PBE+D3(BJ) gives tetradymite-type Sb<sub>2</sub>SeTe<sub>2</sub> (+1.5% biaxial strain parallel to (0001)) an out-of-plane strain normal to (0001) of -1.643 %.